Calculated properties

compound & symmetry & functional & result \\
\hline
NiGaS2 & P-4m2 & r²SCAN & plasma frequency 1.38 eV; rms Fermi velocity 2.37 ×10⁵ m/s; resistivity times mean free path 66.6 ×10⁻¹⁶ Ω m²; lowest plasma frequency 0.71 eV; highest plasma frequency 1.61 eV; resistivity times mean free path along best axis 49.8 ×10⁻¹⁶ Ω m² \\
Sr2IrPtAl4 & Amm2 & r²SCAN & resistivity times mean free path along worst axis 29.8 ×10⁻¹⁶ Ω m² \\
Sr3Ca12Al & P4/mmm & r²SCAN & states at the Fermi level 0.92 per eV per atom \\
CaPdGa2Al & Imm2 & r²SCAN & energy of formation -0.64 eV per atom \\